DFT results

Compound, Theory, Remark, Result
BaSe(100) contacted by V2AlC(0001), r²SCAN+rVV10 with HSE06 band edges, this method failed a lab check: a barrier's change between two metals on one substrate, electron barrier 0.02 eV; hole barrier 2.65 eV
Mg3Sb2(10-11)/RuAl2(001) heterostructure, r²SCAN+rVV10 with HSE06 band edges, -, valence offset (film less substrate) -0.88 eV; conduction offset (film less substrate) -0.95 eV
In4Sn3O12(001)/BaBr2(001) heterostructure, r²SCAN+rVV10 with HSE06 band edges, -, valence offset (film less substrate) -0.57 eV; conduction offset (film less substrate) -2.98 eV
ZrIr2 on ZnO(0001), r2SCAN meta-GGA, -, interface energy -1.96 J/m²